DFT results

When VW2Se4Te2 (space group No. 156) is calculated with rVV10, the density of states within about 0.2 eV of the Fermi level is 0.223 states/eV per atom, the spin polarisation near the Fermi level is -14.27 % and the largest spin moment on one atom is 0.860 μB.
We ran GW (G₀W₀@r²SCAN) on KBaP (space group No. 216) (-2.4% biaxial strain in the (110) plane) and found that its theoretical smallest direct gap is 2.205 eV.
When Ca4Au4AlCd (space group No. 47) is calculated with r2SCAN meta-GGA, the density is 7.551 g/cm³, the mean distance to the nearest neighbour is 2.893 Å, the lattice constant a is 4.318 Å, the lattice constant b is 6.261 Å, the lattice constant c is 8.848 Å and the mean distance from the Au site to its first shell of neighbours is 2.985 Å.
We ran GW (G₀W₀@LDA) on W2S2SeTe (space group No. 156) (-3% biaxial strain in the (0001) plane) and found that its theoretical band gap is 1.3 eV.
We ran HSE06 hybrid DFT on Pt2GeSn (space group No. 59) and found that its theoretical band gap is 0.0 eV.
When Lu2AlNbO7 (space group No. 8) (+1.6% biaxial strain in the (001) plane) is calculated with r2SCAN meta-GGA (remark: doubtful), the hole mass (harmonic mean over directions) is 3.688 m_e.
When Fe3In4 (space group No. 12) is calculated with PET-OMat-S (machine-learned potential), the bulk modulus is 54 GPa.
When PdNi12Ag3 (space group P4/mmm) is calculated with r2SCAN meta-GGA, the density of states within about 0.4 eV of the Fermi level is 1.137 states/eV per atom, the spin polarisation near the Fermi level is -72.84 % and the largest spin moment on one atom is 0.803 μB.
We ran HSE06 hybrid DFT on Cd5OS4 (space group I-4m2) and found that its theoretical smallest direct gap is 1.749 eV.
When Sn2HfF8 (space group C2/m) is calculated with evGW0@r²SCAN, the theoretical band gap is 6.7 eV.
When La2MnZnAs2S2 (space group No. 115) is calculated with AM05, the largest spin moment on one atom is 3.920 μB.
When La2Ru2PbSi (space group P4mm) is calculated with HSE06 hybrid DFT, the volume is 24 Å³/atom.